Computed values

compound  space group  case  method  remark  result
Ba2CrNbSO5  I4mm, tetragonal  -  HSE  not the ground state; doubtful: the cell and its end members may not have kept one structure  E_mix (ref. Ba2CrNbO6 and Ba2CrNbS6, both Fm-3m) 140.9 meV per atom
MnGaAl  P42/mmc, tetragonal  -  v2-sregTM  -  D(E) averaged from about 0.2 eV below to about 0.2 eV above E_F 0.415 states/eV per atom; spin polarization near the Fermi level -13.96 %; maximum local spin moment 1.711 Bohr magnetons
CaOF  C2/m, monoclinic  -  HSE  -  theoretical bandgap energy 5.8 eV
MgYAu4  F-43m, cubic  -  GGA-PBEsol  without LO-TO splitting  top zone-centre optical mode 226 cm⁻¹
Zn3PCl2I  Pm  -  GGA-PBEsol  -  m_h* (harmonic average over directions) 0.385 m_e; Voigt–Reuss–Hill shear modulus 15.45 GPa; Young's modulus (Voigt–Reuss–Hill average) 39.66 GPa; isotropic Poisson ratio (VRH) 0.283; longitudinal sound speed in the polycrystalline material 3.587 km/s
SnGeSi6  Pm  +1.5% shear strain between [100] and [001]  GGA-PBEsol  -  strain energy per atom 0.620 meV per atom; tangential stress 0.606 GPa
Pb2CdS2Se  Cm  +1% biaxial strain in the (001) plane  GGA-PBEsol  doubtful  total (electronic + ionic) dielectric constant 50
VCr  Pm-3m, cubic  -  rSCAN  -  formation energy from the elements 0.1 eV per atom